Computed values

compound; space group; system; theory; remark; result
Ta2TiWCo8; P-4m2; -; PBEsol+DMFT; -; "maximum long-time d-shell magnetic moment in the paramagnetic phase 0.330 μB; maximum instantaneous local moment of a d shell 1.616 μB; ratio of the quasiparticle effective mass to the band mass 1.448"
trigonal Hf₂SnV₂Se₁₀; P-3m1; -; PBEsol+DMFT; -; "maximum long-time d-shell magnetic moment in the paramagnetic phase 1.273 μB; maximum instantaneous local moment of a d shell 2.095 μB; ratio of the quasiparticle effective mass to the band mass 2.197"
monoclinic Ti₂ZrMoS₈; P2/m; -; PBEsol+DMFT; -; "maximum long-time d-shell magnetic moment in the paramagnetic phase 0.767 μB; maximum instantaneous local moment of a d shell 1.945 μB; ratio of the quasiparticle effective mass to the band mass 1.553"
BaFePtP2; F222; -3% uniaxial strain along [110]; PBEsol+DMFT; -; "maximum long-time d-shell magnetic moment in the paramagnetic phase 0.561 μB; maximum instantaneous local moment of a d shell 1.813 μB; ratio of the quasiparticle effective mass to the band mass 1.343"
hexagonal Sc₆RuSe₂; P-62m; -; PBEsol+DMFT; -; "maximum long-time d-shell magnetic moment in the paramagnetic phase 0.062 μB; maximum instantaneous local moment of a d shell 1.478 μB; ratio of the quasiparticle effective mass to the band mass 1.013"
cubic MnFe; Pm-3m; -; PBEsol+DMFT; -; "maximum long-time d-shell magnetic moment in the paramagnetic phase 1.966 μB; maximum instantaneous local moment of a d shell 2.678 μB"
FeMnNi3; Imm2; -; PBEsol+DMFT; -; "maximum long-time d-shell magnetic moment in the paramagnetic phase 3.006 μB; maximum instantaneous local moment of a d shell 3.305 μB"
Mg2MoN3; C2/c; -; PBEsol+DMFT; -; "maximum long-time d-shell magnetic moment in the paramagnetic phase 0.052 μB; maximum instantaneous local moment of a d shell 1.672 μB; ratio of the quasiparticle effective mass to the band mass 1.110"
orthorhombic Hf₄Mn; Ibam; (001) in-plane biaxial strain of +1%, no out-of-plane cell relaxation; PBEsol+DMFT; -; "maximum long-time d-shell magnetic moment in the paramagnetic phase 0.619 μB; maximum instantaneous local moment of a d shell 2.059 μB; ratio of the quasiparticle effective mass to the band mass 1.233"
MoNiAg2Al6; Amm2; -3% uniaxial strain along [100], other dimensions held; PBEsol+DMFT; -; "maximum long-time d-shell magnetic moment in the paramagnetic phase 0.074 μB; maximum instantaneous local moment of a d shell 1.633 μB; ratio of the quasiparticle effective mass to the band mass 1.066"
tetragonal FeO; I4/mmm; -; PBEsol+DMFT; not the ground state; "maximum long-time d-shell magnetic moment in the paramagnetic phase 3.841 μB; maximum instantaneous local moment of a d shell 3.861 μB"
orthorhombic PtNi; Pmmn; under uniaxial strain of +2% in the [001] direction, other dimensions fixed; PBEsol+DMFT; -; "maximum long-time d-shell magnetic moment in the paramagnetic phase 0.367 μB; maximum instantaneous local moment of a d shell 1.063 μB; ratio of the quasiparticle effective mass to the band mass 1.768"
cubic Co₇Sn; Fm-3m; +0.8% uniaxial deformation along [110]; PBEsol+DMFT; -; "maximum long-time d-shell magnetic moment in the paramagnetic phase 0.913 μB; maximum instantaneous local moment of a d shell 1.694 μB; ratio of the quasiparticle effective mass to the band mass 2.122"
triclinic C₁₂H₁₂Br₄CuN₂; P-1; pressurized to 8 GPa; PBEsol+DMFT; -; "maximum long-time d-shell magnetic moment in the paramagnetic phase 0.164 μB; maximum instantaneous local moment of a d shell 0.542 μB; ratio of the quasiparticle effective mass to the band mass 1.229"
Fe2Ir5; Immm; -; PBEsol+DMFT; not the ground state; "maximum long-time d-shell magnetic moment in the paramagnetic phase 1.115 μB; maximum instantaneous local moment of a d shell 2.124 μB; ratio of the quasiparticle effective mass to the band mass 1.812"
trigonal RbCoGaF₆; P-31c; -; PBEsol+DMFT; -; "maximum long-time d-shell magnetic moment in the paramagnetic phase 2.928 μB; maximum instantaneous local moment of a d shell 2.940 μB"
ZnMoCl6; R-3; -; PBEsol+DMFT; -; "maximum long-time d-shell magnetic moment in the paramagnetic phase 1.843 μB; maximum instantaneous local moment of a d shell 2.288 μB; ratio of the quasiparticle effective mass to the band mass 3.382"
ScPdNS; P4/mmm; on the lattice of ScNiNS; PBEsol+DMFT; -; "maximum long-time d-shell magnetic moment in the paramagnetic phase 0.050 μB; maximum instantaneous local moment of a d shell 0.902 μB; ratio of the quasiparticle effective mass to the band mass 1.067"
orthorhombic Mn₅Hg; Cmmm; -; PBEsol+DMFT; -; "maximum long-time d-shell magnetic moment in the paramagnetic phase 3.254 μB; maximum instantaneous local moment of a d shell 3.466 μB"
tetragonal LaCoNb₂O₇Br; P4/mmm; biaxial ε∥ = -0.75%, (001) plane; PBEsol+DMFT; -; "maximum long-time d-shell magnetic moment in the paramagnetic phase 2.835 μB; maximum instantaneous local moment of a d shell 2.871 μB"
trigonal Co₂AuCu₂In; P3m1; pressurized to 4 GPa; PBEsol+DMFT; -; "maximum long-time d-shell magnetic moment in the paramagnetic phase 0.691 μB; maximum instantaneous local moment of a d shell 1.512 μB; ratio of the quasiparticle effective mass to the band mass 2.261"
BaCuMnTe3; P21/m; -; PBEsol+DMFT; -; "maximum long-time d-shell magnetic moment in the paramagnetic phase 3.873 μB; maximum instantaneous local moment of a d shell 3.984 μB"
tetragonal La₂TiZnAs₂O₂; P-4m2; +1.5% uniaxial deformation along [100]; PBEsol+DMFT; -; "maximum long-time d-shell magnetic moment in the paramagnetic phase 0.491 μB; maximum instantaneous local moment of a d shell 1.698 μB; ratio of the quasiparticle effective mass to the band mass 1.359"
LuNb2Al4; I4/mmm; +2% biaxial strain in the (001) plane; PBEsol+DMFT; -; "maximum long-time d-shell magnetic moment in the paramagnetic phase 0.081 μB; maximum instantaneous local moment of a d shell 1.757 μB; ratio of the quasiparticle effective mass to the band mass 1.069"